Simulation summary

DFT-r2SCAN predicts that a chlorine-for-selenium substitution (site 1 of 4) in HfSSe (P3m1) (x_Cl = 25%) has a computed gap between filled and empty levels of 0.000 eV.